First-principles data

| crystal | symmetry | system | method | remark | result |
|---|---|---|---|---|---|
| trigonal ordered In0.5Al0.5N | P3m1 | uniaxial [0001] strain of +0.5% | DFT-PBEsol | doubtful | static dielectric constant 11.0 |
| Pt2SnTe6 | - | sheet | DFT-PBE | - | mean distance to the nearest neighbour 2.730 Å; height between the outermost atoms 3.310 Å; lattice constant a 4.054 Å; lattice constant b 20.97 Å; mean distance from the Te site to its 3 nearest neighbours 2.787 Å |